Calculated properties

We ran a mean-field microkinetic model on r2SCAN+rVV10//rev-vdW-DF2 (worse than guessing on published processes) on thermal atomic layer deposition of W on W(110) from WOF4 and Al(CH3)3, with WOF4 dosed first (doses: 10 Pa for 2 s then 100 Pa for 10 s, with 5 s purges) (remark: this model missed its lab check; saturation is unsure, as dense layers rebuild the surface; no growth of W, with solid C favoured; that may be false, as this functional puts deposition too far uphill) and found that its net W growth per cycle (100 °C) is 0.00 atoms/nm² and its net W growth per cycle (300 °C) is 0.00 atoms/nm².